An H atom (neighbours Ga at 1.64 Å (which has 4 O), Zn at 1.78 Å (3 O); nearest O at 2.79 and 2.82 Å) at an O vacancy holding two H (charge +1; as one H on metal and a hydroxyl; the missing O was bonded to 1 In, 1 Ga and 1 Zn; nearest metals Ga at 1.7 Å, Zn at 2.0 Å, Zn at 2.9 Å, In at 3.0 Å and In at 3.6 Å) in reduced-density amorphous InGaZnO4 (ρ = 5.24 g cm⁻³) was studied in DFT (r2SCAN) (remark: not checked against measurements; a learned potential made the glass), where its isotropic hyperfine coupling a_iso(¹H) equals 9.1 MHz, its A_min(¹H) (hyperfine principal value of smallest magnitude) equals 8.2 MHz, its ¹H A-tensor principal value (middle by absolute value) equals 8.7 MHz and its ¹H HFCC (largest-magnitude principal component) equals 10.4 MHz.
the aqueous cleavage of the Ge-H bond of Ge(GeH3)3-H (a cluster model of germanium) by OH⁻ (3 further explicit waters, etchant at 1 mol/L, an alternative to the lowest path found, direct path with no adduct) was studied in ωB97M-V/SMD//B3LYP-D4 (remark: this method missed its lab check; ωB97M-V's barriers for Ge and SiGe are far above those from measured etch rates), where its ΔG‡ at 25 °C (maximum rise in G from the reactants or any prior minimum) equals 131.7 kJ/mol.
Within PBE0-D3(BJ), the gas-phase reaction Ga(NHMe)3 → GaH(NHMe)2 + HN=CH2 is found to have an absolute value of the TS imaginary frequency of 595 1/cm, an internuclear distance of the partially broken C-H bond in the activated complex of 1.735 angstrom, an internuclear distance of the partially broken Ga-N bond in the activated complex of 2.065 angstrom and a length of the incipient Ga-H bond at the first-order saddle point of 1.700 angstrom.
Within scalar-relativistic r2SCAN, the Pd–Te pair (neutral atoms, isolated) (lowest-lying state found, unrestricted orbitals) (remark: spin-contaminated, so the true ground state's may differ) is found to have a N↑ − N↓ at 0.5 Å separation of 0.00.
Within LAK + defect scattering theory, a substitutional lithium atom in molybdenum (Mo) in Im-3m, #229 is found to have a dilute-limit defect resistivity per at.% of 4.48 μΩ cm per at.%.
Within DFT (r2SCAN), an O vacancy in an m-ZrO2(010) stack contacted on both sides by TiN(001) electrodes (N = 9.2×10¹³ cm⁻², m-ZrO2 site coordinated to 3 Zr, 9.8 Å from the electrode's outermost plane at interface 1) (remark: one site in one model; not checked against measurements) is found to have an E_f at the electrode's E_F (O2 molecule reference) of 6.52 eV, a scavenging energy to move this site's O into the electrode (negative if favourable) (on an inner site of the electrode's N in its middle plane, which is pushed towards the interface or into it) of 8.01 eV, an O scavenging energy, site to pre-existing electrode N vacancy (negative if favorable) of 1.94 eV and an O transfer energy from this site to the nearer interface (negative = favourable) of 0.99 eV.
The hop of a host Mo atom into an adjacent Mo vacancy in Al8Mo3 in C2/m, #12 (3.63 Å hop between equivalent Mo(4i) sites, fractional vector (0, -1, 0), β = 101°) was studied in LAK + a wind-force scattering model (remark: the same calculation in r2SCAN missed its lab check; the scattering model may not suit this case; may be far off, as the crystal has few carriers; the calculated sign isn't robust; its sign is often wrong in transition metals), where its electromigration wind-force coefficient K, Z*_wind × ρ, with j parallel to the jump vector (negative = force in the direction of electron flow) equals 1799 μΩ-cm.
Within rev-vdW-DF2//r2SCAN+rVV10, the reaction Hf* + 4 F* + 3 SiBr4(g) → Hf vacancy + HfFBr3(g) + 3 SiFBr3(g) at a top Hf atom (originally bonded to 6 F) on HfF4(100) (simulation cell with a 1.52 nm² cross-section parallel to the surface) (remark: r2SCAN+rVV10 missed its lab check on which materials etch) is found to have an energy of the overall reaction per atom removed of 1.91 eV.
Within ωB97X-D3(BJ), gaseous Ru(cod)(CO)2⁺ (doublet, cation of: dicarbonyl(1,5-cyclooctadiene)ruthenium) is found to have a zero-point energy E_ZP of 5.528 eV.
A loss peak (mostly the O-H stretch of OH bonded to Si) in the infrared difference spectrum (after less before, reacting groups only, field normal to the surface, 20 cm-1 line width) of the step O-H* + HfCl4 → O-HfCl3* + HCl on dehydrated a-SiO2 with 1.4 free OH groups per nm² and strained, exposed Si atoms (cell covering 1.5 square nanometres) was studied in r2SCAN+rVV10 (remark: such values missed their lab check in r2SCAN+rVV10; one small patch, and a learned potential made the glass; the product may have lower forms), where its wave number (harmonic) equals 3845 1/cm.
Within r2SCAN with a full core hole, an O atom (neighbours Ga at 1.86 Å (which has 4 O), In at 2.23 Å (6 O), In at 2.31 Å (5 O), In at 2.31 Å (6 O)) in amorphous In-Ga-O with In:Ga = 1:1 (defect-free, melt-quenched sample 3, broadened by 1 eV, energy scale aligned to the experimental peak of ZnO) (remark: not checked against measurements; a learned potential made the glass) is found to have an O K-edge XAS peak cross-section (1st of 3 peaks) of 1.06 Mb, a cross section at the 2nd of 3 maxima in the O K-edge NEXAFS of 0.94 Mb and an oxygen K-edge X-ray absorption cross section at peak 3 of 3 of 0.54 Mb.
e + SiH3Cl → H + SiH2Cl+ + 2e (dissociative ionization, gas phase) was studied in PBE0-D3(BJ)//ωB97X-D3(BJ) (remark: not checked against measurements), where its thermochemical threshold at 0 K equals 11.66 eV.
Within DFT-PBEsol, Gd-doped wurtzite Al0.75Sc0.25N with Gd on 2.08% of cation sites (zero external stress, random alloy modelled by one Al35Sc12GdN48 SQS) (remark: the same calculation in r2SCAN+rVV10 missed its lab check) is found to have an ion-clamped dielectric constant perpendicular to c of 5.30 and an extraordinary component of the high-frequency dielectric tensor, E ∥ c of 5.55.
The reaction N-H* + SiH3(NMe2) → N-SiH3* + HNMe2 (first ligand exchange) on (0001) face of β-Si3N4 bearing 6.0 NH2 and 6.0 NH per 100 Å² (calculated in a cell of 1.50 square nanometers) was studied in HSE06-D3(BJ)//r2SCAN+rVV10 with a CCSD(T) cluster correction (remark: r2SCAN+rVV10 missed its lab check on barriers), where its activation energy E_a measured from the adsorbed state equals 1.25 eV, its transition-state energy relative to the separated reactants equals 0.83 eV, its reverse barrier from the adsorbed products equals 1.50 eV and its effective activation barrier E_eff (maximum height of any state above any preceding state, desorption included) equals 1.25 eV.
The reaction Si2H6(g) + H* → Si2H5* + H2(g) (exchange with a surface group; the molecule's Si atom gives one of its own H atoms to the leaving group, and takes the surface's) at a surface Ge atom next to Ge on Si(001)-2x1:H (cell cross-section 2.36 nm² parallel to the surface) was studied in r2SCAN+rVV10 (remark: not checked against measurements), where its E_ads before reaction (negative = bound) equals -0.34 eV, its reaction energy ΔE, separated reactants → separated products equals -0.44 eV, its ΔE_rxn from the separated reactants to the adsorbed products, prior to desorption equals -0.49 eV and its desorption energy of the gaseous product equals 0.05 eV.
Within DFT (r2SCAN), RuSi in Pm-3m (in tension along [111], other stresses relaxed) (remark: past the first instability in r2SCAN) is found to have a transverse strain ε_⊥ orthogonal to [1-10] and the load under an applied tensile strain of 25% of -6.2 %, a transverse strain ε_⊥ orthogonal to [1-10] and the load under an applied tensile strain of 27.5% of -6.7 %, a transverse strain ε_⊥ orthogonal to [1-10] and the load under an applied tensile strain of 30% of -7.2 % and a transverse strain ε_⊥ orthogonal to [1-10] and the load under an applied tensile strain of 32.5% of -7.7 %.
(cyclopentadienyl)tris(dimethylamido)hafnium adsorbed on a full inhibitor layer of hexanethiol (bound by HexSH + OH* → C6H13S* + H2O; 4.2 per nm²) on amorphous HfO2 with 6.7 OH/nm² (cell footprint 1.19 nm²) was studied in transition-state theory on HSE06-D3(BJ)//r2SCAN+rVV10 (remark: not checked against measurements; one patch of a glass that a learned potential made; with estimated vibrations), where its log10 k_des (k_des in s⁻¹) for desorption of the intact molecule at 150 °C equals 11.9.
Within r2SCAN on HSE06 geometries, a native silicon interstitial complexed with a substitutional germanium atom in c-silicon (charge +1, spin 1/2, about Cs symmetry, nucleus: Si with 5 Si at 2.35 to 2.47 Å, 2.41 Å from the atom with the most spin, mean of 2 alike) (remark: this charge is never the stable one) is found to have a Voronoi spin population of the atom of 0.043 electrons.
Within r2SCAN+rVV10 on rescaled r2SCAN geometries, the bound O–vacancy pair, with the vacancy on the N site, in hafnium nitride (HfN) in Fm-3m, #225 (oxygen with 6 Hf in its first coordination shell) (remark: not checked against measurements) is found to have an interstitial O–vacancy binding energy without zero-point correction (positive = attractive) of 3.53 eV and a trapping energy of interstitial oxygen at the vacancy (positive if trapping is favourable, including r2SCAN zero-point energy) of 3.60 eV.
Within ωB97M-V//ωB97X-D3(BJ), the gas-phase dissociation GeMe2Cl⁺ → GeMeCl + CH3⁺ (remark: not checked against measurements) is found to have a 0 K dissociation energy of 4.50 eV.
Within rev-vdW-DF2, ScCp2Cl adsorbed on Sc/Si-terminated ScSi(010) (axes c < a < b) is found to have a shortest Sc-Si distance (adsorbate Sc, surface Si) of 2.89 angstrom, a nearest-neighbour distance from adsorbate Sc to surface Sc of 3.45 angstrom, a shortest C-Sc distance (adsorbate C, surface Sc) of 2.54 angstrom, a shortest H-Sc distance (adsorbate H, surface Sc) of 2.12 angstrom, a shortest Cl-Sc distance (adsorbate Cl, surface Sc) of 2.48 angstrom and a r_max(Sc–C), adsorbate-internal bonds of 2.61 angstrom.
Within r2SCAN+rVV10, substitutional point defect Be_B in an unsupported h-BN monolayer (remark: depends on the cell's size; not checked against measurements) is found to have a formation energy when neutral (from hcp Be and α-B) of 3.53 eV.
Within LAK on r2SCAN geometries, InAs (F-43m) with 6.25% of the As atoms replaced by Ge (1.1×10²¹ cm⁻³) (regular array of uncharged dopant atoms, r2SCAN+rVV10-optimized cell of the undoped host, spin-orbit effects omitted) (remark: not checked against measurements) is found to have a number of delocalised holes introduced per dopant of 1.
C40 tantalum disilicide in P6222, #180 was studied in r2SCAN + Boltzmann transport (remark: this method missed its lab check), where its electron-phonon resistivity at 673 K along [100] equals 96.3 μΩ-cm, its electrical resistivity due to phonon scattering at 673 K, current along c equals 53.4 μΩ-cm and its ρ_ph,avg at 673 K (average over directions) equals 76.0 μΩ-cm.
Within DD-PBE0 on HSE06 geometries, Ga on Sn's site in rutile SnO2 in P42/mnm (charge +1, spin 1, about C2v symmetry, nucleus: Sn with 6 O at 2.05 to 2.09 Å, 4.86 Å from the atom with the most spin, mean of 4 alike) is found to have a Voronoi spin population of the atom of 0.000 electrons.
Within rev-vdW-DF2, SiI2OH(ads) on Si-terminated WSi2(112), tetragonal phase (remark: some starts fell apart, so it may be short-lived) is found to have a shortest Si-W distance (adsorbate Si, surface W) of 2.47 angstrom, a nearest-neighbour distance from adsorbate Si to surface Si of 2.79 angstrom, a shortest I-Si distance (adsorbate I, surface Si) of 2.68 angstrom, an O–H bond length in the adsorbate of 0.98 angstrom, an O–Si bond length in the adsorbate of 1.65 angstrom and a r_max(Si–I), adsorbate-internal bonds of 2.77 angstrom.
an O vacancy near the interface of Al2O3 on cation-terminated In0.5Ga0.5As(001) (0.8 Å into the amorphous Al2O3 from interface 2, the lower cation-terminated (001) face of In0.5Ga0.5As against Al2O3, at a site bonded to 1 Al + 1 Ga + 1 In) was studied in DFT (r2SCAN) (remark: one site in one model; shallow levels aren't counted; includes a wider rearrangement of the stack), where its q (E_VBM ≤ E_F ≤ E_CBM, In0.5Ga0.5As) equals 0.00 e.
the reaction [Hf(OH)4(H2O)2](aq) ⇌ [Hf(OH)5(H2O)]⁻(aq) + H⁺(aq) was studied in ωB97M-V/SMD//B3LYP-D4 with 12 explicit outer waters (remark: this method missed its lab check; the method's mean absolute error on like measurements is 1.6 log units), where its ionisation constant pKa at 25 °C equals 7.3 and its standard-state reaction Gibbs free energy (25 °C) equals 41.7 kJ/mol.
an oxygen vacancy close to the interface between amorphous Al2O3 and (-201) β-Ga2O3 (3.1 Å into the amorphous Al2O3 from interface 1, total charge +1, reaction: H in the O vacancy → the vacancy + H on a nearby anion) was studied in hybrid DFT (HSE06) (remark: one path at one site in one model; the reactants have a lower arrangement; not checked against measurements), where its activation energy of the forward reaction equals 2.83 eV and its reaction energy equals 2.64 eV.
a single Zn_Al defect in the first atomic layer of RhAl(110) (Al/Rh termination) was studied in rev-vdW-DF2, where its height h of Zn above the top atoms of the bare surface equals 0.10 angstrom, its deviation of the zinc atom from the regular lattice position equals 0.10 angstrom, its shortest Zn–Rh distance equals 2.64 angstrom, its shortest Zn–Al distance equals 2.97 angstrom, its q_Bader(Zn) equals 0.28 e and its maximum displacement of the host atoms equals 0.04 angstrom.
Within ωB97M-V/SMD//B3LYP-D4 with no outer waters, the aqueous conversion of [Ti(C5H7O2)(OH)3(H2O)] (distorted octahedral, singlet, ligand bound by 2 carbonyl O) to [TiO(C5H7O2)(OH)(H2O)] (square pyramidal, singlet, ligand bound by 2 carbonyl O) (balanced by liquid water; ligand, in any protonation state: acetylacetonate) (remark: not checked against measurements) is found to have a ΔG°(25 °C) of 10.2 kJ/mol.
Within DFT (r2SCAN), YPtGe in Pnma, #62 (r²SCAN meta-GGA geometry, axes labelled c, a, b from longest to shortest) is found to have a ρλ along the a axis at constant λ of 21.0 ×10⁻¹⁶ Ω m², a product of bulk resistivity and electron mean free path for current along b, with constant mean free path of 12.0 ×10⁻¹⁶ Ω m², a c-axis ρ₀λ figure of merit in the constant-mean-free-path approximation of 24.4 ×10⁻¹⁶ Ω m² and a ρ×λ figure of merit (constant mean free path, from the isotropic average of the conductivity tensor) of 17.5 ×10⁻¹⁶ Ω m².